Simulation summary

P42/nmc tetragonal ZrO$_{2}$ containing 3.12% germanium on the metal sites, stress-free, one quasi-random Zr31GeO64 cell by hybrid DFT (HSE06) (remark: not checked against measurements) → average high-frequency dielectric constant ε$_{∞}$ 4.72
Sc,P-codoped polar orthorhombic Hf$_{0.5}$Zr$_{0.5}$O$_{2}$ (Pca2₁) with 3.12% Sc and 3.12% P on the cation sites, stress-free, one quasi-random Hf15Zr15ScPO64 cell by r²SCAN+rVV10 (remark: not checked against measurements) → average high-frequency dielectric constant ε$_{∞}$ 4.81
m-phase HfO$_{2}$ (P21/c) containing aluminum at 12.5% and niobium at 12.5% of all cations, stress-free, one quasi-random Hf24Al4Nb4O64 cell by hybrid DFT (HSE06) (remark: not checked against measurements) → average high-frequency dielectric constant ε$_{∞}$ 4.34
La,Ga-codoped m-ZrO$_{2}$ (P21/c), 3.12% La and 3.12% Ga per cation site, compensating V_O on 1.56% of O sites, stress-free, one quasi-random Zr30LaGaO63 cell by DFT (r2SCAN) (remark: not checked against measurements) → average high-frequency dielectric constant ε$_{∞}$ 4.81
polar orthorhombic (Pca21) HfO2 with Nd on 6.25% of the cation sites and compensating vacancies on 1.56% of the O sites, stress-free, one quasi-random Hf30Nd2O63 cell by DFT (r2SCAN) (remark: not checked against measurements) → average high-frequency dielectric constant ε$_{∞}$ 4.67
t-phase Hf$_{0.5}$Zr$_{0.5}$O$_{2}$ (P42/nmc) with 12.5% Fe (cation-site basis) and 3.12% compensating O vacancies (O-site basis), stress-free, one quasi-random Hf14Zr14Fe4O62 cell by hybrid DFT (HSE06) (remark: not checked against measurements; the tetragonal cell is distorted, and is tetragonal only on average) → average high-frequency dielectric constant ε$_{∞}$ 4.62
P21/c HfO$_{2}$ with 3.12% of the cations replaced by Sn, stress-free, one quasi-random Hf31SnO64 cell by hybrid DFT (HSE06) (remark: not checked against measurements) → average high-frequency dielectric constant ε$_{∞}$ 4.26
Y,Nb-codoped polar orthorhombic ZrO$_{2}$ (Pca2₁) with 12.5% Y and 12.5% Nb on the cation sites, stress-free, one quasi-random Zr24Y4Nb4O64 cell by hybrid DFT (HSE06) (remark: not checked against measurements) → average high-frequency dielectric constant ε$_{∞}$ 4.71
m-phase HfO$_{2}$ (P21/c) containing gadolinium at 12.5% and niobium at 12.5% of all cations, stress-free, one quasi-random Hf24Gd4Nb4O64 cell by DFT-PBEsol (remark: not checked against measurements) → average high-frequency dielectric constant ε$_{∞}$ 5.18
m-phase ZrO$_{2}$ (P21/c) containing lanthanum at 6.25% and niobium at 6.25% of all cations, stress-free, one quasi-random Zr28La2Nb2O64 cell by DFT-PBEsol (remark: not checked against measurements) → average high-frequency dielectric constant ε$_{∞}$ 5.40
tetragonal (P42/nmc) Hf0.5Zr0.5O2 with Tm on 18.8% of the cation sites and compensating vacancies on 4.69% of the O sites, stress-free, one quasi-random Hf13Zr13Tm6O61 cell by hybrid DFT (HSE06) (remark: not checked against measurements; the tetragonal cell is distorted, and is tetragonal only on average; nearer to cubic than to tetragonal) → average high-frequency dielectric constant ε$_{∞}$ 4.43
t-phase Hf$_{0.5}$Zr$_{0.5}$O$_{2}$ (P42/nmc) with 6.25% Mg (cation-site basis) and 3.12% compensating O vacancies (O-site basis), clamped to the polar phase's (111) plane at +2% biaxial strain, in its own lowest orientation, one quasi-random Hf15Zr15Mg2O62 cell by DFT-PBEsol (remark: not checked against measurements; the tetragonal cell is distorted, and is tetragonal only on average) → average high-frequency dielectric constant ε$_{∞}$ 5.17